With ωB97X-D3(BJ), we obtain for gaseous Mo(iPrCp)2H (name: hydridobis(isopropylcyclopentadienyl)molybdenum) a Hirshfeld charge of the molybdenum atom of 0.36 e, a least positive Hirshfeld charge on one isopropylcyclopentadienyl ligand of -0.13 e, a most positive Hirshfeld charge on one isopropylcyclopentadienyl ligand of -0.12 e, a Hirshfeld partial charge on the terminal hydrogen bound to the central molybdenum of -0.11 e, a Hirshfeld spin population on the Mo atom of 0.84 and a lowest Hirshfeld spin population on one isopropylcyclopentadienyl ligand of 0.07.

With DFT (r2SCAN), we obtain for N on O's site with added H near the interface of amorphous Al2O3 on amorphous InGaZnO4 (2.5 Å into the amorphous InGaZnO4 from interface 1) (remark: one site in one model; a metastable level in HSE06; the glass itself may hold the carrier; the same calculation in HSE06 missed its lab check) a (+1/0) charge transition level above the VBM of amorphous InGaZnO4 of 0.13 eV.

Calculations on a Ga atom (with a share of the trapped electrons; neighbours O at 1.91, 1.92 and 1.95 Å; nearest metal Ga at 2.54 Å; 4.11 Å from the defect) at an O vacancy holding one H (charge -1; as H on metal; the missing O was bonded to 1 In, 1 Ga and 2 Zn; nearest metals Ga at 1.9 Å, In at 2.2 Å, Zn at 2.2 Å, Zn at 2.7 Å and Zn at 3.6 Å) in amorphous InGaZnO4 (cooled at 270 K/ps) with HSE06 on r²SCAN geometries (remark: such values missed their lab check; a learned potential made the glass; it may ionize in a larger cell; metals trap two of the electrons, and in HSE06 such forms are almost never as stable as charge +1) yield a C_Q(⁷¹Ga) of -25.0 MHz and an asymmetry ηQ of the quadrupole coupling tensor of 0.24.

With HSE06 ΔSCF on r²SCAN geometries, we obtain for C_i-C_i in 4H-SiC (4H polytype, charge 0, on the C site with 4 Si at 1.88 to 1.90 Å, atom: C with 2 C at 1.35 to 1.45 Å and 2 Si at 1.75 to 2.16 Å, part of the defect) (remark: such values missed their lab check) a C 1s core-level binding energy shift relative to the average over C sites in the perfect crystal of 0.24 eV.

With rev-vdW-DF2, we obtain for Ta(NH3)F2/ε-TaN(10-11) (N-terminated surface) a closest Ta(ads)–N(surf) contact of 1.97 Å, a shortest Ta(adsorbate)–Ta(surface) bond length of 2.84 Å, a closest F(ads)–Ta(surf) contact of 2.08 Å, a largest Ta-F bond length inside the adsorbate of 2.15 Å, a Ta-N bond length of the adsorbed species of 2.34 Å and a N-H bond length of the adsorbed species of 1.03 Å.

With CCSD(T)//ωB97X-D3(BJ), we obtain for the Ba⁺ + I⁻ ion-pair channel in gas-phase electron–BaI collisions (remark: not checked against measurements; the neutral has a lower form) a thermodynamic threshold energy at 0 K of 5.34 eV.

With rev-vdW-DF2, we obtain for the reaction Ni(dmap)2* → Ni(dmap)* + dmap* on Ni(111) (dmap: 1-dimethylamino-2-propoxide) (remark: this method missed its lab check; DFT didn't follow the whole path) an Ea from the adsorbed reactant of 0.83 eV and an Ea,app (from the gas-phase reactant) of -1.45 eV.

With ωB97M-V with measured sublimation enthalpies and rev-vdW-DF2's formation energy of the solid, we obtain for the reaction Ni(dmap)2(g) + 4 SiH2I2(g) → NiSi2(s) + 2 CH3N(CH3)CH2C(CH3)O(g) + 2 SiI4(g) + 5 H2(g) (dmap: 1-dimethylamino-2-propoxide) (remark: this method missed its lab check) a reaction enthalpy ΔH at T = 298 K of -0.57 eV.

Calculations on the point defect Hg_Ga in alpha-GaN (ground-state structure at each charge state q) with hybrid DFT (HSE06) (remark: not checked against measurements) yield a CTL (+1/0) referenced to the valence band edge, cell volume changed hydrostatically by -1.5% of 0.214 eV, a CTL (+1/0) referenced to the valence band edge, cell volume changed hydrostatically by +1.5% of 0.235 eV, a defect level E(+1/0) − Ev, (001) biaxial strain of -2% of 0.002 eV, a defect level E(+1/0) − Ev, (001) biaxial strain of +2% of 0.269 eV, a thermodynamic transition level (+1/0) relative to the valence band maximum, uniaxial stress along [100] giving -1% strain, energetically preferred orientation of 0.167 eV and a thermodynamic transition level (+1/0) relative to the valence band maximum, uniaxial stress along [100] giving +1% strain, energetically preferred orientation of 0.239 eV.

Calculations on the point defect Ar_i in B-Ta2O5 with DFT (r2SCAN) (remark: this charge state isn't settled) yield a nearest-neighbour Ar–O distance, charge state +4 of 2.52 Å.

Calculations on hexagonal LaGa2 (P6/mmm) (DFT-r2SCAN optimised crystal structure) with r²SCAN+SOC (remark: the lattice has imaginary phonons at 295 K in one or more functionals) yield an a-axis ρ₀λ figure of merit in the constant-mean-free-path approximation of 16.8 ×10⁻¹⁶ Ω m², a (ρ₀λ)_c, constant mean free path of 24.0 ×10⁻¹⁶ Ω m² and a resistivity-mean free path product ρλ in the constant-λ approximation (from the orientationally averaged conductivity) of 18.6 ×10⁻¹⁶ Ω m².

Calculations on an O vacancy near the interface of amorphous SiO2 on amorphous InGaZnO4 (model 2) (3.4 Å into the amorphous InGaZnO4 from interface 2, at a site bonded to 1 Ga + 1 In + 1 Zn) with hybrid DFT (HSE06) (remark: one site in one model) yield a net magnetic moment (spin only) in charge state +2 of 0.00 μB and a shortest interatomic distance across the vacant site, Ga-Zn, for charge state q = +2 of 3.63 Å.